First-principles data

r²SCAN+rVV10 predicts that the band of the antisymmetric Si-C stretch of C bonded to four Si (mixed with the Si-Cl stretch of Cl bonded to Si; the lower in wavenumber of 2 such; one mode per cell) at the reacting site after the step SiH2Cl2(g) → SiH2Cl* + Cl* (at the two atoms of one dimer (bare Si and bare C)) on otherwise H-terminated Si(001)-2×1 (A_cell = 2.4 nm²) (remark: not checked against measurements; the product may have lower forms) has an infrared intensity (per cell, field normal to the surface) of 37 km/mol.

rev-vdW-DF2 predicts that an ordered monolayer of the phosphonic acid C11H25O3P (R-PO(OH)2 → RPO3H* + ½ H2, R = undecyl) on clean aluminum (111) surface (remark: this kind of calculation missed its lab check) has a packing density with the lowest energy per molecule (out of 3.63, 4.15 and 4.84) of 4.15 molecules/nm².

DFT-HSE06 gives Y on Al's site next to Zn on Al's site in alpha-Al2O3 (space group R-3c) (in its lowest form at each charge) (remark: not checked against measurements) a relaxation volume (charge +1, Fermi level at the valence band top) of 19.4 Å³ and a relaxation volume (charge +1, Fermi level at the conduction band bottom) of 27.6 Å³.

DFT-r2SCAN gives the manganese-beryllium pair (Mn_Ga–Be_i) in wurtzite gallium nitride (space group #186) (charge +2, Cs symmetry, local vibrational mode: the 2nd highest of 7) a share of the mode's kinetic energy (on the defect's Be) of 0.61, a share of the mode's kinetic energy (on an N 1.68 Å from the defect's Be, the higher in share of 2 such) of 0.12, a share of the mode's kinetic energy (on an N 1.68 Å from the defect's Be, the lower in share of 2 such) of 0.11 and an angle of the motion from the c axis (for the defect's Be) of 90 degrees.

DFT-r2SCAN gives an O atom (bonded to 4 Zn; 3.22 Å from the defect) at an O vacancy (charge +2; the missing O was bonded to 5 Zn; nearest metals Zn at 2.3 Å, Zn at 2.3 Å, Zn at 2.4 Å, Zn at 2.6 Å and Zn at 2.7 Å) in a-GaZnO (Ga:Zn = 1:5) (remark: not checked against measurements; a learned potential made the glass; includes a lasting rearrangement of the glass; without the cell's charged background, about 0.2 eV higher per unit of positive charge; with the core hole its sign may differ) an initial-state O 1s binding-energy shift (relative to its element's mean in the defect-free film) of 0.24 eV and an initial-state O 1s binding-energy shift (relative to the same atom without the defect) of 0.07 eV.

transition-state theory with Eckart tunneling on PBE0-D3(BJ)//ωB97X-D3(BJ) gives the gas-phase addition reaction Ir[MeC(NMe)2](CO)2 + H2O → IrH[MeC(NMe)2](OH)(CO)2 (Me-amd: N,N'-dimethylacetamidinate) (remark: the same calculation in ωB97M-V missed its lab check on rates; may be far slower at low pressure) a log10 of the rate constant in cm³ molecule⁻¹ s⁻¹ (100 °C, high-pressure limit) of -34.7, a log10 of the rate constant in cm³ molecule⁻¹ s⁻¹ (200 °C, high-pressure limit) of -30.3, a log10 of the rate constant in cm³ molecule⁻¹ s⁻¹ (300 °C, high-pressure limit) of -27.4 and a log10 of the rate constant in cm³ molecule⁻¹ s⁻¹ (400 °C, high-pressure limit) of -25.3.

r²SCAN+rVV10//rev-vdW-DF2 gives the reaction RhF6* → RhF5* + F* on Si-terminated MnP-type RhSi(011) (axes b < a < c) precovered with 3.8 N(CH3)2 per nm² (1.58 nm² cell) (remark: the same calculation in rev-vdW-DF2 missed its lab check on clean surfaces' barriers; the layer rearranges into a higher form than its reference, and a lower one may exist; the clean surface's value is doubtful) an energy of the transition state less that on the clean surface, both relative to the gas of -0.47 eV.

ωB97X-D3(BJ) gives the reactant complex of the gas-phase protolysis TaH3Cp2 + CH3SH → TaH3(CH3S)Cp + CpH (in the singlet electronic state) a Ta-C distance (bond that the reaction breaks) of 2.38 Å, a Ta-C Mayer bond order (bond that the reaction breaks) of 2.03, a H-S distance (bond that the reaction breaks) of 1.35 Å, a H-S Mayer bond order (bond that the reaction breaks) of 0.93, a Ta-S distance (bond that the reaction forms) of 4.33 Å and a Ta-S Mayer bond order (bond that the reaction forms) of 0.03.

DFT-r2SCAN gives the 24 Zn atoms in amorphous In-Zn oxide (In:Zn = 2:1) (defect-free, quenched sample 3) (remark: not checked against measurements; a learned potential made the glass) a mean initial-state Zn 1s binding-energy shift (of the 19 bonded to 4 O, relative to the mean of all) of 0.02 eV and a mean initial-state Zn 1s binding-energy shift (of the 4 bonded to 5 O, relative to the mean of all) of -0.27 eV.

DFT-PBEsol predicts that wurtzite GaN co-doped with Zn (25% of cation sites) and Sn (25% of cation sites) (zero external stress, random alloy modelled by one Ga24Zn12Sn12N48 SQS) (remark: not checked against measurements) has a lattice constant a of 3.278 Å and a lattice constant c of 5.327 Å.

DFT-r2SCAN gives an In atom (bonded to 6 O; 3.32 Å from the defect) at interstitial H (charge +1; as a hydroxyl; nearest metals In at 2.6 Å, In at 2.6 Å, In at 2.6 Å, In at 2.8 Å and Zn at 2.8 Å) in amorphous In-Zn oxide (In:Zn = 5:1) (remark: such values missed their lab check, which had only other elements; a learned potential made the glass; includes a lasting rearrangement of the glass) a quadrupole coupling C_Q of ¹¹⁵In of -111 MHz and a field-gradient asymmetry η of 0.52.

r²SCAN with half a core hole predicts that an O atom (neighbours Ga at 1.85 Å (which has 4 O), Ga at 1.96 Å (5 O), In at 2.09 Å (6 O)) in amorphous In-Ga-Zn oxide (In:Ga:Zn = 2:2:1) (defect-free, quenched sample 6, 1 eV broadening, energy scale calibrated to ZnO's measured peak) (remark: not checked against measurements; a learned potential made the glass) has a peak cross-section of the O K-edge absorption (1st of 4 peaks) of 1.02 Mb, a peak cross-section of the O K-edge absorption (2nd of 4 peaks) of 0.96 Mb, a peak cross-section of the O K-edge absorption (3rd of 4 peaks) of 0.94 Mb and a peak cross-section of the O K-edge absorption (4th of 4 peaks) of 0.50 Mb.

PBEsol on r²SCAN geometries predicts that an extra Ir atom in amorphous La2Hf2O7 (charge +3, Fermi level at mid-gap, mean over cells' lowest sites) (remark: not checked against measurements; a learned potential made the glass; the glass settled further in some cells) has a solution energy (against bulk Ir) of 4.09 eV and a solution energy (against a free Ir atom) of -4.28 eV.

DFT-r2SCAN predicts that indium in place of an titanium atom in amorphous Ti42Si8N50 (sample mean, one value per site) (remark: not checked against measurements; a learned potential made the glass; some hops differ from the host atom's; sites were chosen for an easy hop of the host's atom) has a binding energy to a neighbouring Ti vacancy (positive if they attract) of 0.39 eV.

RPBE on rescaled r²SCAN geometries predicts that one chlorine atom introduced into the amorphous Ti35Al15N50 structure (average over simulation cells, zero-point energy not included) (remark: not checked against measurements; the glass itself settled at a site, which makes this unsure; the glass itself settled at a saddle, which makes this unsure; a cell of the glass isn't fully settled; the settled glass's own saddles weren't calculated, which makes the barrier unsure; a most stable site has a host atom moved to another place, and a lower one may have been missed; one hop may have a higher saddle; an unconverged hop may be higher; leaves out a cell with no converged saddle; for H in metallic glasses such barriers are mostly above the measured ones; a learned potential made the glass) has an activation energy of diffusion of 3.60 eV.

r²SCAN+rVV10 gives the ligand transfer F* + SiHCl(CH3)2 → Cl* + SiHF(CH3)2, which hands Cl to a top Al atom (originally bonded to 5 F) on (11-20)-oriented α-AlF3 (A = 1.39 nm² per surface cell) a Bader charge of the reacting Al atom at the transition state of 2.63 e, a Bader charge of the reacting F atom at the transition state of -0.90 e, a Bader charge of the reacting Si atom at the transition state of 2.88 e and a Bader charge of the reacting Cl atom at the transition state of -0.76 e.

rev-vdW-DF2 gives CH3OH on ZrSi2(021) (axes c < a < b), Si termination a shortest bond from adsorbate O to surface Zr of 2.34 Å, a C-H bond length within the adsorbate of 1.10 Å, a C-O bond length within the adsorbate of 1.44 Å and a O-H bond length within the adsorbate of 0.98 Å.

HSE06-D3(BJ)//r²SCAN+rVV10 predicts that the reaction O-TaCl4* + H2O → O-TaCl3(OH)* + HCl (co-reactant's ligand exchange; following O-H* + TaCl5 → O-TaCl4* + HCl; the grafted Ta is bonded to two O of the surface; one surface proton has also moved) on hydroxylated hexagonal La2O3(0001) with a surface OH concentration of 10.0 × 10¹⁴ cm⁻² (lateral cell area of 1.20 nm²) (remark: r2SCAN+rVV10 missed its lab check on barriers; a lower path may exist; the saddle may be that of another motion) has an activation barrier (from the adsorbed state) of 0.78 eV, a transition-state energy (relative to the separated reactants) of 0.03 eV, a reverse barrier (from the adsorbed state) of 0.84 eV and an overall barrier (largest rise from any state to a later one, desorption included) of 1.19 eV.

DFT-r2SCAN predicts that the magnesium-titanium pair (Mg_Hf–Ti_Hf) in ordered Hf0.5Zr0.5O2 (space group #7) (polar orthorhombic phase, Hf and Zr in alternate (001) planes, charge -2, atom: Mg with 7 O at 2.05 to 2.52 Å, part of the defect) has a Bader charge of Mg (ground state) of 1.71 e.

a collision-limit estimate on ωB97M(2)//PBE0-D3(BJ) gives the gas-phase reaction LaCp2I → LaCp2 + I (remark: not checked against measurements) a log10 of an upper bound on the high-pressure rate constant in s⁻¹ (200 °C) of -27.1, a log10 of an upper bound on the high-pressure rate constant in s⁻¹ (300 °C) of -19.4 and a log10 of an upper bound on the high-pressure rate constant in s⁻¹ (400 °C) of -14.0.

LAK on r²SCAN geometries gives an O atom (bonded to 2 Ga and 1 Zn; to 2 Ga and 2 Zn without the defect; 3.10 Å from the defect) at an O vacancy (charge 0; the missing O was bonded to 1 In, 1 Ga and 1 Zn; nearest metals In at 2.3 Å, Zn at 2.3 Å, Ga at 2.6 Å, Ga at 2.6 Å and Zn at 3.2 Å) in amorphous In-Ga-Zn oxide (In:Ga:Zn = 1:4:1) (remark: such values missed their lab check; a learned potential made the glass; it may ionize in a larger cell; includes a lasting rearrangement of the glass) a quadrupole coupling C_Q of ¹⁷O of 5.53 MHz.

RPBE on rescaled r²SCAN geometries predicts that one carbon atom introduced into the amorphous Ta50Si20N30 structure (average over simulation cells, zero-point energy not included) (remark: not checked against measurements; a cell of the glass isn't fully settled; a most stable site has a host atom moved to another place, and a lower one may have been missed; a learned potential made the glass) has a solution energy at the most stable site (per atom, from diamond) of -0.46 eV.

DFT (LDA) predicts that polar orthorhombic (Pca21) Hf0.5Zr0.5O2 with Y on 6.25% of the cation sites and H on 3.12% of the anion sites (stress-free, one Hf15Zr15Y2O62H2 SQS, homogeneous ferroelectric reversal along the tetragonal-mediated path) (remark: not checked against measurements) has a switching barrier of 51.9 meV per formula unit, an energy of the reversed state relative to the start, with the dopants left in place of 18.9 meV per formula unit and a spontaneous polarization (half the charge switched along c) of 52.2 μC/cm².

LAK on r²SCAN geometries gives an O atom (bonded to 4 In at 2.18 to 2.26 Å) in amorphous In-Ga-Zn-O (In:Ga:Zn = 3:1:1) (pristine structure from quench run 7) (remark: such values missed their lab check; a learned potential made the glass; the sign means little, as η is near 1) a quadrupole coupling C_Q of ¹⁷O of 1.96 MHz.